DFT results

| crystal | system | theory | kinetic energy of the SiCl along the normal (at 128.96 fs) [eV] | kinetic energy of the SiCl along the normal (at 164.16 fs) [eV] |
|---|---|---|---|---|
| Si0.5Ge0.5(100)-(2 × 1) with singly H-capped dimer atoms and 0.8 × 10¹⁴ cm⁻² of H replaced by Cl | recoil ejection of SiCl from the surface, one run with SiCl recoiling as a unit at an initial 8.045 eV along the outward normal, bound to the surface by 3 Si–Ge bonds, its Si starting 1.94 Å below the uppermost atom, 1.22 nm² supercell at 0 K | r2SCAN molecular dynamics | 0.75 | 0.49 |